First-principles data

r²SCAN predicts that Fe₆GeB₂ (110) (C2/m, monoclinic) has a work function φ of 4.8 eV.